LDA gives ReSeTe (P63mc) (remark: doubtful: it includes the strain energy of another functional's geometry) a formation energy of 0.05 eV/atom.
r2SCAN predicts that zinc silicate phase II (-1.5% biaxial strain in the (001) plane) has a mean electron effective mass of 0.35 m_e.
MACE-MPA-0 (machine-learned potential) predicts that As2 Ga5 P2 Sb1 (I4̄m2) has a formation energy of -0.32 eV/atom.
PBEsol+U gives a freestanding sheet of H2 O2 Zn1 (remark: without LO-TO splitting) a highest zone-center phonon frequency of 3793 cm-1.
PBE+U gives Co5 O8 Sb1 (R3̄m) a lattice constant a of 5.985 Å and a lattice constant c of 15.22 Å.
PBE gives LaCrO3 (Pnma) (no spin) an energy relative to the ferromagnetic start of 1085 meV per Cr atom.
MACE-MPA-0 (machine-learned potential) gives Li2 Nb1 O7 Sr1 Ta1 (P4/nmm) a shear modulus (Hill average) of 70.30 GPa, a Young's modulus (Hill average) of 176.4 GPa, a highest zone-centre vibration of the computed cell of 776.2 cm⁻¹ and an energy relative to the P4/mmm order of 0.418 meV/atom.
r2SCAN gives Ge2 Pd3 Pt1 Si2 (Pm) (at 2 GPa) a density of states within about 0.2 eV of the Fermi level of 0.229 states/eV per atom.
LAK gives Ba2 O6 Pb1 Zr1 (Fm3̄m) (remark: doubtful) a hole mass (harmonic mean over directions) of 1.329 m_e.
MACE-MPA-0 (machine-learned potential) gives TlGaSeTe (P4/mbm) a highest zone-centre vibration of the computed cell of 230.4 cm⁻¹ and an energy relative to the Fmmm order of -8.106 meV/atom.
LDA predicts that Ba1 Ca1 O6 Sn2 (P4/mmm) has a volume of 13.3 Å³/atom.
PBE gives Ag3 Mn2 Pd3 (I4mm) a net magnetic moment of 1.10 μB/atom.
PBE gives Co1 Mo1 (P4/mmm) a formation energy of 0.13 eV/atom.
r2SCAN gives ordered Sn₀.₂Ge₀.₈Te (Cm) (-1.2% biaxial strain in the (001) plane) a hole mass (harmonic mean over directions) of 0.156 m_e, an energy relative to the unstrained cell of 2.198 meV/atom and a mean in-plane stress, positive in tension of -0.985 GPa.
PBEsol gives titanium monosilicide (TiSi) (Cmmm) a density of states within about 0.2 eV of the Fermi level of 0.540 states/eV per atom.
PET-OMAD-S (machine-learned potential) predicts that a freestanding sheet of tin monoxide (SnO) (+4% biaxial strain in its plane) (remark: without LO-TO splitting) has a highest zone-center phonon frequency of 432 cm-1.